{"formula": "RuBiSb", "sg": "P21/c", "xc": "r²SCAN+rVV10", "remark": "doubtful: it includes the strain energy of another functional's geometry", "formation energy [eV atom⁻¹]": -0.11}